Within DD-RSH-CAM, a Si substitutional on Se in Ge4SeS3 in P-1, no. 2 (ordered phase of the alloy) is found to have a distance from the Si atom to its nearest neighbour, Ge (charge 0) of 2.46 Å, a displacement of the Si atom from the lattice site (charge 0) of 0.26 Å, a distance from the Si atom to its nearest neighbour, Ge (charge -1) of 2.45 Å, a displacement of the Si atom from the lattice site (charge -1) of 0.10 Å, a distance from the Si atom to its nearest neighbour, Ge (charge -2) of 2.46 Å and a displacement of the Si atom from the lattice site (charge -2) of 0.07 Å.